Computed values

transition-state theory on HSE06-D3(BJ)//r2SCAN+rVV10 run on amorphous SiO2 with 4.1 OH per nm², reaction [C6H4N3]* + RuO4 → [C6H4N3]O2RuO2* at a full inhibitor layer of benzotriazole (bound by benzotriazole + OH* → C6H4N3* + H2O; 2.1 per nm²), less one molecule per cell,, 1.45 nm² cell, gas at 10 Pa (remark: not checked against measurements; a higher saddle may lie on the way; an unconfirmed saddle; one patch of a glass that a learned potential made; the product can fall back, so it assumes a further step that takes 1 s; the reference layer relaxed to a lower form; the slab has a lower form; with estimated vibrations) finished: log10 of the net rate per site in s⁻¹, ignoring competing reactions (150 °C) = -2.4, log10 of the net rate per site in s⁻¹, ignoring competing reactions (250 °C) = -1.9, log10 of the net rate per site in s⁻¹, ignoring competing reactions (350 °C) = -1.5